Calculated properties

r²SCAN+rVV10 gives the (1-10) surface of AgP15 (P-1) (ending in P over 2 P, 2 P, P and P, from the bulk band edges) an E_vac − E_CBM of 4.33 eV.

HSE06 predicts that cubic perovskite SrCsF3 (210) (outermost layer SrF2, subsurface CsF, from the bulk band edges) has an E_vac − E_CBM of -0.33 eV.

HSE06 gives the (11-20) surface of AgBS2 (R3c) (ending in Ag over AgS, from the bulk band edges) an E_vac − E_CBM of 2.65 eV.

HSE06 gives the (001) surface of LuWO4Cl (P-1) (ending in O over W, from the bulk band edges) an E_vac − E_CBM of 4.42 eV.